Calculated properties

At the HSE06 level, Zn on Al's site near the interface of amorphous Al2O3 on amorphous InGaZn4O7 (0.1 Å into the amorphous Al2O3 from interface 2, at a site bonded to 4 O) (remark: one site in one model; shallow levels aren't counted) shows a stable charge with the Fermi level at the VBM of amorphous InGaZn4O7 of 0.00 e and a stable charge with the Fermi level at the CBM of amorphous InGaZn4O7 of -1 e.
At the TASK level, Ga_Hf defect near the interface between amorphous HfO2 and the amorphous InGaZn4O7 beneath it (site in the amorphous HfO2 film, 0.4 Å off interface 2, CN = 7 (O)) (remark: one site in one model; shallow levels aren't counted) shows a stable charge with the Fermi level at the VBM of amorphous InGaZn4O7 of 1 e and a stable charge with the Fermi level at the CBM of amorphous InGaZn4O7 of -1 e.